First-principles data

At the r²SCAN ΔSCF on r²SCAN+rVV10 geometries level, a surface Mo atom (bonded to 10 Mo, and to 2 C of the adsorbate; 0.1 Å above the adsorbate-free surface's top heavy atom; one of 2 alike) beside intact adsorbed RuCp2 on bare Mo(110) (coverage 0.89 per nm²) (remark: its lab check passed, but had no case like this; partly dissociated, with a bond stretched by over 18%) shows a Mo 3d5/2 core-electron binding energy (CEBE) from E_F on a scale anchored to one measured line of 227.79 eV, an E_B(Mo 3d5/2) − E_B(substrate Mo 3d5/2) of -0.10 eV, a Mo 3d5/2 initial-state shift vs. the substrate line of 0.05 eV and a final-state relaxation term in BE(Mo 3d5/2) − BE(substrate Mo 3d5/2) of -0.15 eV.